We ran revPBE on the (11-20) facet of GaVC2 [P3m1, No. 156] (slab thickness = 8.4 Å) and found that its DOS near EF (about ±0.2 eV) is 0.369 states/eV per atom.